r2SCAN+rVV10 predicts that dimagnesium nickel tetrahydride in P213 has a net magnetic moment μ of 0.0 Bohr magnetons per atom.
PBE gives Na5Ge4Cl in P-42m a net magnetic moment μ of 0.0 Bohr magnetons per atom.
PBE gives CsGeSbS4 in P21 a net magnetic moment μ of 0.0 Bohr magnetons per atom.
PBE gives LiTi2Ni3Sb3 in I-4m2 a net magnetic moment μ of 0.0 Bohr magnetons per atom.